Computed values

formula & symmetry & case & method & remark & result \\
\hline
α-Ga2O3 & R-3c, #167 & argon interstitial, optimal growth conditions for doping, Ar at 0 eV on a chemical-potential scale where the pure element is 0 & r2SCAN with HSE06 band edges & a lower state may be missing; not checked against measurements & defect formation energy at the valence band maximum (q = +2) 4.79 eV; defect formation energy at the valence band maximum (q = +1) 7.43 eV; defect formation energy at the valence band maximum (q = 0) 9.54 eV; E_form (EF at midgap) 9.43 eV \\
aqueous cleavage of the Sn-O bond of Sn(CH3)2(OH)-OSn(OH)2CH3 (a cluster model of a tin-oxo resist) by HF with H3O⁺ & - & extra explicit H2O: 3, etchant: 1 mol/L, preassociated, pathway: metal binds incoming ligand first & ωB97M-V/SMD//B3LYP-D4 & this method missed its lab check; a lower path may exist; the metal has fewer neighbors than in many solids, so may react far more easily than its film; the metal may hold too few waters; ωB97M-V's barriers on metals are below measured ones; forms with a further bridge, which can be much lower, were left out & largest free energy barrier at 25 °C measured from the reactants or any preceding minimum 31.7 kJ/mol; log10 of the Eyring rate constant per bond (s⁻¹) at 25 °C and 1 M preassociated etchant 7.2 \\
orthorhombic YF3 & Pnma & interstitial P & G0W0 from r2SCAN + r2SCAN relaxation energies & a lower state may be missing; an unsure finite-size correction; the host's gap may be too narrow; not converged with the cell's size; not checked against measurements & (+5/+3) charge transition level above the VBM 4.70 eV; (+3/+1) charge transition level above the VBM 6.02 eV \\
diffusion of the pair of substitutional Cu and a vacancy on Al sites in bulk L12 Al3Sc & - & - & PBEsol & not checked against measurements & migration energy barrier 1.16 eV \\
reaction Ni(CH2CHCH2)2* → Ni(CH2CHCH2)* + CH2CHCH2* on Ni/Si-terminated NiSi(111) precovered with 2.6 H per nm² & - & surface cell area 1.16 nm² & r2SCAN+rVV10//rev-vdW-DF2 & the same calculation in rev-vdW-DF2 missed its lab check on clean surfaces' barriers; the layer rearranges into a higher form than its reference, and a lower one may exist & activation energy (Ea) relative to the adsorbed reactant state 0.45 eV; transition-state energy referenced to the vapor-phase reactant -2.13 eV; difference in gas-referenced transition-state energy between the covered and clean surfaces (covered − clean) 0.80 eV \\
gas-phase dissociative electron attachment e⁻ + Sb(tBu)Cl2 → Sb(tBu)Cl⁻ + Cl & - & - & ωB97M-V//ωB97X-D3(BJ) & not checked against measurements & thermodynamic threshold energy at 0 K 1.99 eV \\
second transition state in the aqueous cleavage of the Si-C bond of Si(OH)F2-CH2SiH3 (a cluster model of SiC or SiCO) by F⁻ with NH4⁺ & - & 3 further explicit waters, etchant at 1 mol/L, its parts already together, associative path; at this point: Si-O forms, Si-C breaks and H transfer & B3LYP-D4/C-PCM & - & length of the Si–C bond to the leaving group 2.228 Å; imaginary frequency magnitude 1424 cm⁻¹; internuclear distance of the nascent Si–O bond 1.865 Å; forming bond–leaving group bond angle 77 degrees \\
the aqueous conversion of [La(C2O4)(OH)(H2O)5] (distorted dodecahedral, singlet, ligand bound by 2 carboxyl O) to [La(C2O4)(OH)(H2O)3] (trigonal prismatic, singlet, ligand bound by 2 carboxyl O) & - & balanced by liquid water; ligand, in any protonation state: oxalate & LC-ωPBE-D3(BJ)/SMD//B3LYP-D4 with no outer waters & not checked against measurements & standard Gibbs energy change (ΔG°, 25 °C) -15.0 kJ/mol \\